At the DFT-PBE level, TaWCo6 (P-6m2) shows a DOS within ~0.2 eV of E_F of 0.941 states/eV per atom. According to revPBE, rutile O2W has a DOS within ~0.2 eV of E_F of 0.315 states/eV per atom. At the DFT (LDA) level, NbO5W (I4mm, #107) shows a DOS within ~0.2 eV of E_F of 0.273 states/eV per atom. At the DFT-PBEsol level, HfPd5 (F-43m, #216) shows a DOS within ~0.2 eV of E_F of 0.671 states/eV per atom. According to PBE+rVV10L, Hf2S3Se3Ta (P3m1, #156) has a DOS within ~0.2 eV of E_F of 0.293 states/eV per atom. According to DFT-PBEsol, CuLaO4Sr (I4mm, #107) (+1.5% isotropic strain within the (001) plane) has a DOS within ~0.2 eV of E_F of 0.238 states/eV per atom, a strain energy of 3.395 meV/atom and an average of the two in-plane principal stresses (tension taken as positive) of 3.059 GPa. According to DFT-PBE, Cd3Mg (R-3m, #166) has a DOS within ~0.2 eV of E_F of 0.349 states/eV per atom and an average Fermi velocity of 10.70 10⁵ m/s. According to DFT (r2SCAN), AsTi (Fm-3m, #225) (-1.5% isotropic strain within the (001) plane) has a DOS within ~0.2 eV of E_F of 0.734 states/eV per atom, an average Fermi velocity of 4.645 10⁵ m/s, a strain energy of 8.716 meV/atom and an average of the two in-plane principal stresses (tension taken as positive) of -5.246 GPa. At the PW91 level, Fe2CoPd (P4/mmm) shows a DOS within ~0.2 eV of E_F of 0.639 states/eV per atom, an average Fermi velocity of 3.553 10⁵ m/s, a spin polarisation of the electronic states near the Fermi level of -55.82 % and a maximum local spin moment of 2.982 μ_B. At the RPBE level, LiNPb (P42/mmc, #131) shows a DOS within ~0.2 eV of E_F of 0.239 states/eV per atom. At the DFT (r2SCAN) level, MoTa (Cmmm, #65) shows a DOS within ~0.2 eV of E_F of 0.717 states/eV per atom. According to DFT (r2SCAN), AlCo (Pmm2, #25) (starting from the Pm structure) has a DOS within ~0.2 eV of E_F of 0.499 states/eV per atom, a spin polarisation of the electronic states near the Fermi level of -34.60 % and a maximum local spin moment of 1.682 μ_B. According to PBE+D3(BJ), MoPtS4 (P-6m2, #187) (uniaxially strained by +1.6% along [11-20]) has a DOS within ~0.2 eV of E_F of 0.530 states/eV per atom, a strain energy of 1.405 meV/atom and a uniaxial stress (+ tensile, − compressive) of 1.740 GPa. According to DFT-PBEsol, NiFe3N (Pm-3m) (remark: doubtful) has a DOS within ~0.2 eV of E_F of 1.123 states/eV per atom. According to DFT-PBE, Ag3Pt (Pm-3m) (+1.5% biaxial strain in the (001) plane) (remark: doubtful) has a DOS within ~0.2 eV of E_F of 0.279 states/eV per atom. At the DFT (r2SCAN) level, HfRuSi2 (Pmma, #51) shows a DOS within ~0.2 eV of E_F of 0.501 states/eV per atom.